According to DFT-r2SCAN, CrRuRh2 (Pmm2) has a resistivity times mean free path along worst axis of 14.7 ×10⁻¹⁶ Ω m². At the DFT-r2SCAN level, Mg2Cu3Ge (P63/mmc) shows a field gradient Vzz (Mg) of -0.74 ×10²¹ V/m², a field gradient's asymmetry (Mg) of 0.00, a quadrupole coupling size (Mg) of 3.54 MHz, a highest NQR line (Mg) of 1.06 MHz, a field gradient Vzz (Cu) of -3.52 ×10²¹ V/m² and a field gradient's asymmetry (Cu) of 0.21. According to DFT-r2SCAN, CaY2Zn6 (P6/mmm) (remark: metallic, and in good metals electrons carry most of the heat) has a bulk over shear modulus of 1.69, a longitudinal sound speed of 4.55 km/s, a transverse sound speed of 2.62 km/s, a mean sound speed of 2.91 km/s, a Debye temperature of 317 K and a minimum lattice thermal conductivity of 0.73 W/(m K). According to DFT-r2SCAN, CuAl2-type iron distannide has a bulk modulus of 82 GPa.